DFT results

When Ni₅V [F4̄3m] (constrained to the ZrNi₅ lattice) is calculated with DFT-PBEsol, the density of states within about 0.2 eV of the Fermi energy is 0.971 states/eV per atom.
When Au₂InPd [Fm3̄m] is calculated with DFT-HSE06, the density of states within about 0.2 eV of the Fermi energy is 0.275 states/eV per atom, the mean Fermi speed is 13.96 10⁵ m/s and the E − E(P4/mmm) is 60.16 meV per atom.
We ran WC on hexagonal diamond Sn [P6₃/mmc] ((0001)-plane biaxial strain: -1%) and found that its density of states within about 0.2 eV of the Fermi energy is 0.042 states/eV per atom, its strain energy E_s is 2.223 meV per atom and its mean in-plane normal stress in the tension-positive convention is -0.975 GPa.
When PbRhF6 [R-3] is calculated with N12, the density of states within about 0.2 eV of the Fermi energy is 0.855 states/eV per atom, the spin polarization around the Fermi energy is -82.63 % and the maximum site-projected spin moment is 0.616 Bohr magnetons.
When Mo₃S₃Se₂Te [P3m1] is calculated with vdW-DF3-opt2, the density of states within about 0.2 eV of the Fermi energy is 0.420 states/eV per atom.
When Ta3W2V [P4/mmm] is calculated with SG4, the density of states within about 0.2 eV of the Fermi energy is 1.024 states/eV per atom.
We ran HISS on NSnTi₂ [R3̄m] and found that its density of states within about 0.2 eV of the Fermi energy is 0.449 states/eV per atom and its mean Fermi speed is 5.645 10⁵ m/s.
When TiRh4 [I4/mmm] is calculated with DFT-HSE06, the density of states within about 0.2 eV of the Fermi energy is 0.733 states/eV per atom.
We ran DFT-HSE06 on Al₂MoTi₃ [P4/mmm] (constrained to the Ti₃MoGa₂ lattice) and found that its density of states within about 0.2 eV of the Fermi energy is 0.401 states/eV per atom.
We ran DFT-PBEsol on Cu₄NiPd [P4/mmm] and found that its density of states within about 0.2 eV of the Fermi energy is 0.482 states/eV per atom, its isotropic shear modulus μ (Hill approximation) is 53.65 GPa, its VRH-averaged elastic modulus E is 146.7 GPa, its single-crystal elastic constant C11 is 255.1 GPa, its single-crystal elastic constant C12 is 124.3 GPa and its single-crystal elastic constant C13 is 176.2 GPa.
When Cr₂FeS₄ [C2/m] (under an applied pressure of 6 GPa) is calculated with DFT-PBEsol, the density of states within about 0.2 eV of the Fermi energy is 0.594 states/eV per atom.
We ran DFT-PBEsol on HfMoNi₆ [P6̄m2] and found that its density of states within about 0.2 eV of the Fermi energy is 0.740 states/eV per atom, its isotropic shear modulus μ (Hill approximation) is 92.98 GPa, its VRH-averaged elastic modulus E is 245.7 GPa, its single-crystal elastic constant C11 is 374.6 GPa, its single-crystal elastic constant C12 is 163.8 GPa and its single-crystal elastic constant C13 is 146.9 GPa.
When tetragonal BMo (under biaxial strain of +1.6% in the (100) plane, other dimensions fixed) is calculated with r2SCAN+rVV10+SOC, the density of states within about 0.2 eV of the Fermi energy is 0.333 states/eV per atom, the strain energy E_s is 12.33 meV per atom and the mean in-plane normal stress in the tension-positive convention is 11.59 GPa.
We ran DFT-r2SCAN on PdRhTi₄ [P4/mmm] ((001)-plane biaxial strain: -2%) and found that its density of states within about 0.2 eV of the Fermi energy is 0.595 states/eV per atom, its strain energy E_s is 6.494 meV per atom and its mean in-plane normal stress in the tension-positive convention is -2.974 GPa.
We ran DFT-HSE06 on Ge₃La₂Rh₄Zn [P4̄m2] and found that its density of states within about 0.2 eV of the Fermi energy is 0.544 states/eV per atom.
When CoFeS₂ [P4̄m2] is calculated with r2SCAN+SOC, the density of states within about 0.2 eV of the Fermi energy is 0.371 states/eV per atom.
We ran vdW-DF2 on hcp Fe [P63/mmc] (+1.5% shear strain between [0001] and [1-100]) and found that its density of states within about 0.2 eV of the Fermi energy is 1.433 states/eV per atom, its mean Fermi speed is 3.314 10⁵ m/s, its strain energy E_s is 1.051 meV per atom and its shearing stress (τ) is 2.054 GPa.
We ran DFT-HSE06 on In₃SbSe₂ [I4/mmm] (under uniaxial strain of +1.6% in the [110] direction) and found that its density of states within about 0.2 eV of the Fermi energy is 0.268 states/eV per atom, its strain energy E_s is 1.269 meV per atom and its uniaxial stress σ (positive in tension) is 1.231 GPa.
We ran r2SCAN+D3(BJ) on LaNSi₂Ti₂ [I4/mmm] and found that its density of states within about 0.2 eV of the Fermi energy is 0.884 states/eV per atom.
We ran DFT-r2SCAN on Ti2Cr [Cmcm] (-2.4% uniaxial strain along [010]) and found that its density of states within about 0.2 eV of the Fermi energy is 1.249 states/eV per atom, its strain energy E_s is 3.300 meV per atom and its uniaxial stress σ (positive in tension) is -3.105 GPa.
When Mg₄RhZn [P4/mmm] is calculated with r2SCAN+SOC, the density of states within about 0.2 eV of the Fermi energy is 0.301 states/eV per atom.
We ran DFT-HSE06 on HfPbZr [P4/nmm] and found that its density of states within about 0.2 eV of the Fermi energy is 0.598 states/eV per atom.
When NiAs-type IrSn ((112̄0)-plane biaxial strain: +1.5%) is calculated with SOGGA, the density of states within about 0.2 eV of the Fermi energy is 0.382 states/eV per atom, the mean Fermi speed is 7.960 10⁵ m/s, the strain energy E_s is 4.987 meV per atom and the mean in-plane normal stress in the tension-positive convention is 2.654 GPa.
When LaYNi4In2 [P-6m2] is calculated with DFT-r2SCAN, the density of states within about 0.2 eV of the Fermi energy is 0.575 states/eV per atom.
When Co3PtN [Pm-3m] (+1% biaxial strain in the (001) plane) is calculated with r2SCAN+rVV10, the density of states within about 0.2 eV of the Fermi energy is 0.772 states/eV per atom, the spin polarization around the Fermi energy is -80.26 % and the maximum site-projected spin moment is 1.802 Bohr magnetons.
When CuHfIr₂ [I4/mmm] (constrained to the TaIr₂Cu lattice) is calculated with DFT-PBEsol, the density of states within about 0.2 eV of the Fermi energy is 0.704 states/eV per atom, the mean Fermi speed is 4.084 10⁵ m/s, the direction-averaged Drude plasma frequency is 5.296 eV, the in-plane Drude plasma frequency is 5.557 eV, the ħω_p,c is 4.733 eV and the product of resistivity and electron mean free path, averaged over directions is 9.720 10⁻¹⁶ Ω m².
When MoSi₄Zr₅ [P4/m] is calculated with vdW-DF3-opt1, the density of states within about 0.2 eV of the Fermi energy is 0.477 states/eV per atom.
We ran DFT-r2SCAN on SeTi₂ [P6₃/mmc] ((0001)-plane biaxial strain: -1.2%) and found that its density of states within about 0.2 eV of the Fermi energy is 0.603 states/eV per atom, its strain energy E_s is 3.258 meV per atom and its mean in-plane normal stress in the tension-positive convention is -2.541 GPa.
When Cu₃PSe₄ [P4̄3m] ((001)-plane biaxial strain: -1%) is calculated with DFT-r2SCAN, the density of states within about 0.2 eV of the Fermi energy is 0.313 states/eV per atom, the strain energy E_s is 0.947 meV per atom and the mean in-plane normal stress in the tension-positive convention is -0.771 GPa.
When Ag₄Al [Immm] (under an applied pressure of 5 GPa) is calculated with WC, the density of states within about 0.2 eV of the Fermi energy is 0.236 states/eV per atom.
We ran DFT-PBEsol on Al₂V [Cmmm] and found that its density of states within about 0.2 eV of the Fermi energy is 0.700 states/eV per atom, its isotropic shear modulus μ (Hill approximation) is 81.38 GPa, its VRH-averaged elastic modulus E is 202.3 GPa, its direction-averaged Drude plasma frequency is 3.764 eV, its product of resistivity and electron mean free path, averaged over directions is 11.58 10⁻¹⁶ Ω m² and its Poisson's ratio (Voigt–Reuss–Hill average) is 0.243.
When InPt₂Y [Fm3̄m] is calculated with DFT-r2SCAN, the density of states within about 0.2 eV of the Fermi energy is 0.419 states/eV per atom and the mean Fermi speed is 8.896 10⁵ m/s.